First-principles data

Crystal	Space group	System	Method	Remark	Result
AlN	-	Ni substituting for Al (Ni<sub>Al</sub>), total magnetic moment 3 μB for q = 0 and 2 μB for q = -1	r2SCAN	from an extrapolated curve; such barriers missed their lab check, and real ones can be far lower	classical barrier for electron capture at charge state 0 (configuration-coordinate diagram) 2.14 eV
a-HfO<sub>2</sub> slab with 6.7 surface OH per nm²	-	reaction FC6H4NH2 → FC6H4NH2* (which only swaps a proton with the surface), lateral cell area 1.19 nm², under 10 Pa of gas	transition-state theory on optB88-vdW//r2SCAN+rVV10	r2SCAN+rVV10 missed its lab check on sticking probabilities; a lower path may exist; one patch of a glass that a learned potential made; other bonds change too; the saddle may be that of another motion; the step only swaps a proton, and leaves the molecule whole	log10 of the reverse rate constant in s⁻¹ at 250 °C 2.0
Si(001)-2x1:Cl	-	reaction SiH4(g) + Cl* → SiH3* + HCl(g) (exchange with a surface group; the two bonds swap partners) at a surface Si atom, cell cross-section 2.36 nm² parallel to the surface	ωB97M-V//r2SCAN+rVV10 with a CCSD(T) cluster correction	not checked against measurements; includes a rearrangement after desorption; other bonds change too	desorption energy E<sub>des</sub> (gaseous product) -0.11 eV
gas-phase dissociative ionization e⁻ + Mo(EtCp)(CO)(NO) → Mo(EtCp)(NO)⁺ + CO + 2 e⁻	-	-	PBE0-D3(BJ)//ωB97X-D3(BJ)	not checked against measurements; the double hybrid and the other functionals disagree	thermodynamic energy threshold E<sub>thr</sub> at 0 K 8.35 eV
amorphous Si<sub>3</sub>N<sub>4</sub>, surface groups: 4.3 NH<sub>2</sub>/nm² + 4.3 NH/nm²	-	dimethylbis(methylcyclopentadienyl)hafnium adsorbed on a full inhibitor layer of acetic acid (bound by AcOH + NH2* → C2H3O2* + NH3; 4.3 per nm²), less one molecule per cell,, cell footprint 1.16 nm²	transition-state theory on r2SCAN+rVV10	not checked against measurements; crowded by its periodic images; one patch of a glass that a learned potential made; the slab has a lower form; with estimated vibrations	Arrhenius E<sub>des</sub> for intact molecular desorption at 250 °C 0.86 eV; log10(ν<sub>des</sub> / s⁻¹) for desorption of the intact molecule at 250 °C 18.4; log10 of the rate coefficient for molecular desorption in s⁻¹ at 150 °C 8.1; log10 of the rate coefficient for molecular desorption in s⁻¹ at 250 °C 10.1; log10 of the rate coefficient for molecular desorption in s⁻¹ at 350 °C 11.4
CuAu-ordered Ga<sub>0.5</sub>Al<sub>0.5</sub>As	P-4m2, tetragonal	Ag substituting for Ga (Ag<sub>Ga</sub>), ordered alloy	DD-RSH-CAM	-	lowest charge state that is stable -2 e
the gas-phase reaction MnCp(CO)2(N2) → MnCp(CO)(N2) + CO	-	-	PBE0-D3(BJ)	this method missed its lab check	ΔH<sub>diss</sub>(298 K) of the bond 172.4 kJ mol⁻¹; reaction entropy ΔS<sub>r</sub> (298 K, 1 bar) 177 J/(mol K)
amorphous In-Zn-O with In:Zn = 5:1	-	O atom (bonded to 2 In and 2 Zn at 1.95 to 2.26 Å), non-defective cell, melt-quench realization 1	r2SCAN	such values missed their lab check; a learned potential made the glass	electric quadrupole coupling constant C_Q of the O-17 nucleus 3.27 MHz; electric field gradient asymmetry parameter 0.66